DFT results

[DFT (r2SCAN)] glassy Cu58Zr42 (remark: a learned potential made the glass; this method failed its lab check): total thermal conductivity (600 K) = 9.27 W/(m K)
[DFT (r2SCAN)] amorphous Al75W25 (remark: a learned potential made the glass; some cells are partly ordered; this method failed its lab check): total thermal conductivity (100 K) = 1.22 W/(m K), total thermal conductivity (150 K) = 1.74 W/(m K), total thermal conductivity (200 K) = 2.23 W/(m K), total thermal conductivity (250 K) = 2.71 W/(m K), total thermal conductivity (400 K) = 4.18 W/(m K), total thermal conductivity (500 K) = 5.16 W/(m K)
[DFT (r2SCAN)] glassy Mg70Ag15Cu15 (remark: a learned potential made the glass; this method failed its lab check): total thermal conductivity (100 K) = 3.99 W/(m K), total thermal conductivity (150 K) = 5.50 W/(m K), total thermal conductivity (200 K) = 6.82 W/(m K), total thermal conductivity (250 K) = 8.14 W/(m K), total thermal conductivity (400 K) = 12.8 W/(m K), total thermal conductivity (500 K) = 16.7 W/(m K)
[DFT (r2SCAN)] Ta75N25 glass (remark: a learned potential made the glass; some cells are partly ordered; this method failed its lab check): total thermal conductivity (600 K) = 7.98 W/(m K)